r2SCAN+rVV10 predicts that the (101) surface of Ag2InGaTe4 in I-4 (ending in Te over Ga, Te and In, from the bulk band edges) has an ionization energy of 5.24 eV.
hybrid DFT (HSE06) gives Co migration by the interstitial mechanism in AlN in P63mc (wurtzite, charge +1, unpaired electrons: 2) a migration barrier (within the (0 0 1) plane) of 1.59 eV.
hybrid DFT (HSE06) gives nickel interstitial migration in α-quartz GeO2 (charge state +1, unpaired electrons: 1) (remark: this method missed its lab check) a migration barrier (along [0 0 1]) of 0.27 eV.
r2SCAN+rVV10 predicts that the (110) facet of Cs2AgSbCl6 double perovskite (terminated by half a plane of Cl, with Cs2AgSbCl2 beneath) has a tensile surface stress averaged over directions of 0.2 N/m.
r2SCAN+rVV10 with HSE06 band edges predicts that antisite cadmium on the zinc sublattice in ordered Cd0.5Zn0.5Te in Cm, No. 8 (2a (0.49, 0, 0.49), allowed μi giving the lowest defect ΔHf) has a formation energy with Fermi level in mid gap of 0.03 eV.
hybrid DFT (HSE06) gives fluorine substituting for oxygen in K2TeO3 in P-3, No. 147 a transition level above valence band (+1/-1) of 3.10 eV and a transition level below conduction band (+1/-1) of 1.66 eV.
DFT (r2SCAN) gives Nb2P4O15 in P21, No. 4 a formation energy of -2.50 eV/atom.
r2SCAN with HSE06 band edges predicts that a vacant oxygen site in Al2HfO5 in Cmcm, No. 63 (Wyckoff position 8f (0, 0.31, 0.56)) (remark: further charges may be stable) has a transition level above valence band (+2/0) of 5.12 eV and a transition level below conduction band (+2/0) of 1.70 eV.